Simulation summary

Q: What does PBEsol give for the B_Sb defect in cubic AlSb (charge -2)?
A: The B-Al bond length (4 nearest Al atoms) is 2.12 Å and the longitudinal force constant ΦL(B–Al) for the 4 Al atoms nearest to B is 6.7 eV/Å².